DFT results

crystal  system  method  remark  smallest bond length d(Co–C) [Å]  distance from Co to its farthest bonded C neighbor [Å]  length of the Co–Co bond [Å]  Co–Mo bond length to the surface [Å]  vertical distance above the highest heavy atom of the adsorbate-free surface [Å]
bare Mo(110) surface  Co atom (in C11H10Co2O5; bonded to 4 C and Co, and to Mo of the surface) of the adsorbed product of the step CCTBA → CO* + C11H10Co2O5* (CCTBA dissociates at its Co-C bond), adsorbed at a surface density of 0.89 × 10¹⁴ per cm²  r²SCAN+rVV10  the product may have lower forms  1.75  2.00  2.54  2.70  2.3